{"formula": "TiN(001)–monoclinic HfO2(010)–TiN(001) sandwich structure", "case": "O atom (bonded to 3 Hf at 2.08 to 2.23 Å; 2.3 Å from the defect's centre; 3.6 Å into the monoclinic HfO2(010) from the electrode's outer plane) at H on O's site (1.8 Å into the monoclinic HfO2(010) from the electrode's outer plane) in a stack", "xc": "PBEsol ΔSCF on r²SCAN geometries", "remark": "atoms' shifts narrowly missed their lab check; one small model of the interface; the stack has a lower, rebuilt form; the shift's zero is unsure by a few tenths of an eV", "core-level O 1s binding-energy shift (relative to the mean line 3 to 5.5 Å from the metal in the monoclinic HfO2(010) without the defect) [eV]": -0.17, "initial-state part of the O 1s shift (relative to the mean line 3 to 5.5 Å from the metal in the monoclinic HfO2(010) without the defect) [eV]": 0.08, "final-state (screening) part of the O 1s shift (relative to the mean line 3 to 5.5 Å from the metal in the monoclinic HfO2(010) without the defect) [eV]": -0.25}
{"formula": "bare AlN(10-10)", "case": "Cl atom (in BCl2; bonded to B) of reacted BCl3 (split into BCl2 (on Al and N) and Cl (on Al)), coverage 1.08 per nm²", "xc": "r²SCAN+rVV10", "remark": "other products may be lower", "bond length Cl-B [Å]": 1.79, "height above the adsorbate-free surface's top heavy atom [Å]": 2.2}